crystal	method	calculated largest gap near EF [eV]	calculated E_gap (HOMO-LUMO) [eV]
orthorhombic calcium hydride	PW91	3.045	3.045